## aqueous-phase [Fe(C2H7NO)(OH)(H2O)2]+, trigonal bipyramidal, quintet, ligand bound by 1 alcohol OH and 1 amine N, protonated at coordinated alcohol O; ligand, in any protonation state: ethanolamine
ωB97M-V/SMD//B3LYP-D4 with 12 explicit outer waters results
net IAO charge on the outer-sphere waters: 0.06 e